Calculated properties

- reaction 2 Ir(acac)3(g) + 9 Al(N(CH3)2)3(g) → Ir2Al9(s) + 15 CH3NCH2(g) + 12 C2H4(g) + 12 HCN(g) + 12 CO(g) + 45/2 H2(g) + 6 CH4(g), acac: acetylacetonate: RPBE//rev-vdW-DF2 (remark: this method missed its lab check, putting depositions too far uphill) electronic reaction energy 45.76 eV, reaction free energy with each gas at 1 bar (200 °C) -12.10 eV, reaction free energy with each gas at 1 bar (300 °C) -22.29 eV, reaction free energy with each gas at 1 bar (400 °C) -32.47 eV
- gas-phase dissociative ionization e⁻ + MeNHNH2 → CH3NNH2 + H⁺ + 2 e⁻, parent molecule: methylhydrazine: ωB97M-V//ωB97X-D3(BJ) thermochemical threshold energy at 0 K 16.74 eV
- monoclinic ordered In0.125Al0.875N (Cm, no. 8), B_Al defect, ordered compound, not a random alloy, Wyckoff site 4b, 4 × N at d_avg = 1.89 Å: r2SCAN with HSE06 band edges (remark: such peaks were too low in GaN) emission peak if radiative (electron capture at charge +1) 2.65 eV
- amorphous In-Ga-Zn oxide (In:Ga:Zn = 3:2:1), Ga atom (bonded to 4 O at 1.81 to 1.86 Å), defect-free, quenched sample 1: LAK on r2SCAN geometries (remark: such values missed their lab check; a learned potential made the glass) quadrupole coupling C_Q of ⁷¹Ga 11.5 MHz
- In-substituted Al0.83Sc0.17N in the layered hexagonal phase, kept flat, with In at 12.5% cation-site occupancy, σ = 0, single SQS configuration, Al34Sc8In6N48: HSE06 on r2SCAN+rVV10 geometries (remark: this method missed its lab check) theoretical band gap (counting any defect levels) 3.38 eV
- one Bi atom on free-standing 1L 1H-MoS2 with a 21.8°-misoriented 5-7 tilt boundary with Mo-Mo bonds: RPBE on r2SCAN+rVV10 geometries (remark: not checked against measurements) barrier to pass through the sheet from where it lands 3.94 eV
- monoclinic HfO2(-111) hydroxylated to 2.3 bridged and 2.3 terminal OH groups/nm², C atom (in C5H7O2; bonded to H and 2 C) of reacted acetylacetone (enol) (split into C5H7O2 (on Hf) and H (on O)), at a coverage of 0.76/nm²: r2SCAN ΔSCF on r2SCAN+rVV10 geometries (remark: its lab check passed, but had no case like this; other products may be lower) core-level C 1s binding energy (from the vacuum level of the adsorbate-free surface, calibrated to one measured line) 289.52 eV
- amorphous Si3N4 with 4.3 NH2 and 4.3 NH per 100 Å² of surface, HfCl4 adsorbed on a full inhibitor layer of acetylacetone (enol) (bound by Hacac + NH2* → C5H7O2* + NH3; 3.4 per nm²), simulation cell cross-section 1.16 nm²: transition-state theory on r2SCAN+rVV10 (remark: not checked against measurements; one patch of a glass that a learned potential made; the slab has a lower form; with estimated vibrations) Arrhenius activation energy of molecular desorption (250 °C) 1.47 eV, log10 of the prefactor of molecular desorption in s⁻¹ (250 °C) 18.8, log10 of the rate constant of molecular desorption in s⁻¹ (150 °C) 1.3, log10 of the rate constant of molecular desorption in s⁻¹ (250 °C) 4.6, log10 of the rate constant of molecular desorption in s⁻¹ (350 °C) 6.9
- Cl-covered Si(001)-2×1, reaction Ge2H6(g) + Cl* → GeH3* + GeH3Cl(g) (exchange with a surface group; the two bonds swap partners) at a surface Ge atom next to Si, 2.36 nm² cell: RPBE//r2SCAN+rVV10 (remark: not checked against measurements; a lower path may exist) activation barrier (from the adsorbed state) 2.88 eV, transition-state energy (relative to the separated reactants) 3.04 eV, reverse barrier (from the adsorbed products) 1.96 eV
- Ru(0001) with a quarter monolayer of atomic oxygen adsorbed at hcp hollows in a (2×2) arrangement, Ru atom (bonded to 10 C) of intact adsorbed (benzene)(1,3-cyclohexadiene)ruthenium, at a coverage of 0.99/nm²: RPBE ΔSCF on r2SCAN+rVV10 geometries (remark: its lab check passed, but had no case like this; less sure for a transition metal in a compound) core-level Ru 3d5/2 binding energy (from the Fermi level, calibrated to one measured line) 279.98 eV, core-level Ru 3d5/2 binding-energy shift (relative to the substrate's own line) -0.02 eV
- amorphous Si2N2O with 1.7 NH2, 3.4 OH and 3.4 NH per nm², C atom (in C5HF6O2, which has no bond to the surface; bonded to O and 2 C; one of 2 alike) of reacted hexafluoroacetylacetone (enol) (split into C5HF6O2 (with no bond to the surface) and H (on N)), at a coverage of 0.85/nm²: PBEsol ΔSCF on r2SCAN+rVV10 geometries (remark: not checked against measurements; one small patch, and a learned potential made the glass; the surface is metastable, as it has a lower form; other products may be lower) core-level C 1s binding-energy shift (relative to C bonded to O and 2 C in gaseous Hhfac, 1.31, 1.36 and 1.52 Å from its heavy neighbours) -2.63 eV
- elementary step CH3CCH* + * → CH3CC* + H* on Co(0001): RPBE//rev-vdW-DF2 (remark: not checked against measurements) reaction energy (each species adsorbed separately) 0.27 eV
- H-covered Si(100)-p(2×1) with all dimers doubly occupied (one H per dimer Si), Ge atom (in Cl3Ge; bonded to 3 Cl, and to Si of the surface) of reacted GeCl4 (split into Cl3Ge (on Si) and Cl (on Si)), at a coverage of 0.85/nm²: HSE06 ΔSCF on r2SCAN+rVV10 geometries (remark: its lab check passed, but had no case like this; a 3p hole stands in for the 3d one; other products may be lower) core-level Ge 3d5/2 binding energy (from the vacuum level of the adsorbate-free surface, calibrated to one measured line) 36.13 eV
- orthorhombic Al6Ru (Cmcm, no. 63), r²SCAN meta-GGA geometry, axes labelled c, a, b from longest to shortest: PBEsol + Boltzmann transport with a constant relaxation time (remark: the same calculation in r2SCAN missed its lab check on Hall coefficients for a constant mean free path; a component's sign depends on the scattering that is assumed; so anisotropic that a polycrystal's value can lie far from the mean) ordinary weak-field Hall coefficient at 295 K (negative if electron-like) (field along a) 0.331 ×10⁻¹⁰ m³/C, ordinary weak-field Hall coefficient at 295 K (negative if electron-like) (field along b) 9.82 ×10⁻¹⁰ m³/C, ordinary weak-field Hall coefficient at 295 K (negative if electron-like) (field along c) 18.9 ×10⁻¹⁰ m³/C, ordinary weak-field Hall coefficient at 295 K (negative if electron-like) (averaged over directions) 9.68 ×10⁻¹⁰ m³/C
- gaseous ZrCl(NH2)3⁺, doublet, cation of: triamidochlorozirconium: ωB97X-D3(BJ) Zr-Cl distance 2.316 Å, shortest Zr-N distance (center to ligand) 1.985 Å, longest Zr-N distance (center to ligand) 2.263 Å, smallest Cl-Zr-N angle 102 degrees, largest Cl-Zr-N angle 119 degrees, smallest N-Zr-N angle 95 degrees
- perovskite SrTiO3:Hf (1 Hf_Ti per 4 f.u.), (110) epitaxial film at a biaxial misfit strain of +2%, P1 phase, pseudocubic axes chosen so that a ≤ b: PBEsol on r2SCAN+rVV10 geometries (remark: not checked against measurements; for one orientation of the dopants) mean Born effective charge of Ti along a 6.44 e, mean Born effective charge of Ti along b 6.40 e, mean Born effective charge of Ti along c 5.92 e, mean Born effective charge of O along a -2.98 e, mean Born effective charge of O along b -2.97 e, mean Born effective charge of O along c -2.88 e